Task: estimate the HSE06 result for SrCa2P2 (P-3m1).
Answer: formation energy per atom -1.25 eV atom⁻¹

Task: estimate the r2SCAN result for Fe₅Ni₇ intermetallic (P4/mmm, #123).
Answer: formation energy per atom -0.08 eV atom⁻¹

Q: What does r2SCAN give for strontium iridium silicide (SrIr₂Si₂) (I4/mmm, #139)?
A: The formation energy per atom is -0.96 eV atom⁻¹.

Q: What does r2SCAN+rVV10 give for indium sulfide (In₃S) (R3̄m, #166)?
A: The formation energy per atom is -0.29 eV atom⁻¹.

Q: What does r2SCAN give for Y2AuTe (Cmcm)?
A: The formation energy per atom is -1.25 eV atom⁻¹.

Q: What does HSE06 give for beta-NaFeO2-type LiGaS₂?
A: The formation energy per atom is -1.16 eV atom⁻¹.

Q: What does r2SCAN give for Sc₅Ga₂Bi intermetallic (I4/mcm, #140)?
A: The formation energy per atom is -0.65 eV atom⁻¹.

Task: estimate the r2SCAN result for Ca3Al3N5 (P-1).
Answer: formation energy per atom -1.41 eV atom⁻¹